DFT results

Within rev-vdW-DF2 on r2SCAN+rVV10 geometries, one H2O molecule in GeS2 (amorphous) (bottleneck geometry for a single cell: centre to nearest atom of the empty glass 2.58 Å, shortest guest–glass separation H···S 2.44 Å) (remark: not checked against measurements; a learned potential made the glass; what the saddle joins is unconfirmed; the barrier is only a lower bound for its path; one of the path's saddles is unconfirmed, so the barrier may be too low; a lower path may be missing) is found to have a percolation barrier for permeation through the glass, measured from the free gas of 0.09 eV and an activation energy for diffusion, from the most stable site to the top of the easiest path through the glass of 1.31 eV. Within HSE06 (partly with r2SCAN force constants) + T-matrix and Boltzmann transport, Ba incorporated on the In sublattice (Ba_In) in rhombohedral IGZO (R3m, No. 160) (ordered host, 1×10²⁰ defects per cm³ in charge state -1, at 300 K, within the RTA, excluding free-carrier scattering) (remark: the same calculation in r2SCAN missed its lab check on dopants that give free carriers; the defect's scattering is probably a little low; the real, disordered material conducts heat much less well) is found to have a cut-off frequency below which phonon modes account for 50% of the lattice heat conduction of 1.8 THz and a phonon MFP at 50% thermal conductivity accumulation of 120 nm. Sn at the Σ7 symmetric tilt GB with (321) boundary plane and [-111] rotation axis in fcc Rh (solute on the Rh site 1.4 Å away from the interface plane, boundary area of 0.81 nm² per solute atom) was studied in r²SCAN (remark: this method missed its lab check), where its E_seg relative to a substitutional site in bulk Rh (negative if bound) equals -0.16 eV. a Si monovacancy near the interface between Al2O3 and Si(001) (8.6 Å into the Si from interface 2, the lower (001) face of Si against Al2O3, at a site bonded to 4 Si) was studied in r²SCAN (remark: one site in one model; one charge is only metastable; a nearby site is lower; a lower state of another sort isn't counted; not converged with the cell's size; the same calculation in HSE06 missed its lab check), where its -1/-2 trap level above the silicon valence band edge equals 0.85 eV and its -2/-3 trap level above the silicon valence band edge equals 0.81 eV. fcc Ir Σ5 (001) twist grain boundary containing Ag (solute at the Ir site with the most free volume, 1 atom per 0.74 nm²) was studied in r²SCAN (remark: this method missed its lab check), where its E_seg relative to a substitutional site in bulk Ir (negative if bound) equals -0.88 eV. The band of the antisymmetric Mo-F stretch of F bonded to Mo and W (mixed with the W-F stretch of F bonded to Mo and W; 2 modes per cell) at the reacting site after the step MoF6 → MoF5* + F* on pristine W(110) (1.1 nm² supercell) was studied in r2SCAN+rVV10 (remark: the product may have lower forms), where its average length of the stretching bonds equals 2.051 angstrom, its k∥ (Cartesian, interatomic, along the bond) equals 9.2 eV/Å² and its band composition (share of the assigned motion) equals 57 %. Within r2SCAN ΔSCF, an In atom (with a share of the trapped electrons; neighbours O at 2.16, 2.30, 2.44, 2.47 and 2.56 Å; nearest metal Zn at 2.69 Å; 1.86 Å from the defect) at an O vacancy holding one H (charge -1; as H on metal; the missing O was bonded to 1 In and 2 Zn; nearest metals Zn at 1.8 Å, In at 1.9 Å, Zn at 1.9 Å, In at 3.1 Å and Ga at 3.5 Å) in a-InGaZnO (In:Ga:Zn = 3:1:2) (remark: not checked against measurements; a learned potential made the glass; it may ionize in a larger cell; metals trap two of the electrons, and in HSE06 such forms are almost never as stable as charge +1; without the cell's charged background, about 0.2 eV higher per unit of positive charge) is found to have an EB(In 3d) − ⟨EB(In 3d, defect-free film)⟩ of -0.44 eV. Within BEEF-vdW on rev-vdW-DF2 geometries, an ordered monolayer of the carboxylic acid C11H5F17O2 (R-COOH → RCOO* + ½ H2, R = 1H,1H,2H,2H-perfluorodecyl) on clean titanium (0001) surface (3.37 molecules per square nanometre, with 1 in the computational cell) (remark: not checked against measurements; r2SCAN+rVV10's magnetism here may be an artefact; a carboxylate has bent over, and binds through its carbon too; without spin, though the layer may be magnetic) is found to have a reaction energy per molecule relative to the uncoated surface and gas-phase molecules (negative = favorable) of -5.26 eV.